DFT results

According to DFT-r2SCAN, monoclinic RbLa2NbO6 (space group C2/m) (at T = 300 K) has an ω at 50% κph accumulation of 51 cm-1 and an ω at 90% κph accumulation of 140 cm-1. At the DFT-r2SCAN level, orthorhombic BeSnN2 (space group Pna2_1) shows a phonon free energy Fph(50 K) of 88 meV/atom, a phonon free energy Fph(100 K) of 87 meV/atom, a phonon free energy Fph(200 K) of 81 meV/atom, a phonon free energy Fph(298 K) of 70 meV/atom, a phonon free energy Fph(600 K) of 5 meV/atom and a phonon free energy Fph(1000 K) of -134 meV/atom.